Computed values

NaTlZnS2 (C2/m), on the lattice of NaTlCdS2 by evGW0@PBEsol -> theoretical band gap Eg 2.30 eV
β-Lu₂Si₂O₇ by r²SCAN (remark: without LO-TO splitting) -> ω_max(Γ) 1107 cm^-1
In₃Ga₂P₅ (I4̄m2) by GGA-PBEsol -> compression modulus 73 GPa
BaPd2Zn (R-3m) by HSEsol -> theoretical band gap Eg 0.00 eV
CaLaAuNi (Amm2) by r²SCAN -> density 7.348 g/cm3, mean nearest-neighbour distance 2.810 Å, unit-cell parameter a 4.707 Å, lattice parameter b 4.058 Å, length of lattice vector c 10.29 Å, average distance from the Au site to its 2 nearest neighbors 2.698 Å
CuScSn (P6₃mc) by r²SCAN -> theoretical band gap Eg 0.00 eV
Ir₂RhPt (Pmm2) by r2SCAN+SOC -> volume per atom 14.3 A^3/atom
BeZn₃Te₄ (P4̄3m) by MACE-MPA-0 (machine-learned potential) -> volume per atom 28.0 A^3/atom
chalcopyrite CdSnAs₂ by r²SCAN (remark: doubtful: differences from other cells or methods may come from unequal k-meshes, smearings or other settings; without LO-TO splitting) -> ω_max(Γ) 226 cm^-1
BaCu2Si (Pmmn), on the lattice of BaNi2Si by r²SCAN -> electrical resistivity at 300 K 28.2 μΩ-cm
CaAgSeCl (R3̄m), biaxially strained by +3% in the (0001) plane by r2SCAN+D3(BJ) -> volume per atom 24.1 A^3/atom
BaRhCoP2 (I-4m2) by HSE06 -> density of states within about 0.2 eV of the Fermi energy 0.390 states/eV per atom, shear modulus (VRH average) 65.11 GPa, E_Hill 160.6 GPa, elastic modulus C11 213.6 GPa, elastic modulus C12 73.26 GPa, elastic modulus C13 55.51 GPa
double perovskite Ba₂LuBiO₆ by r2SCANh+SOC -> volume per atom 15.4 A^3/atom
Mg₂CdZnTe₄ (R3m) by HSE06 -> volume per atom 33.0 A^3/atom
inverse Heusler Mn2RuSn (F-43m) by HISS -> theoretical band gap Eg 0.00 eV
Ga₄NP₃ (P4̄m2) by SevenNet-l3i5+D3(BJ) (machine-learned potential) -> volume per atom 17.6 A^3/atom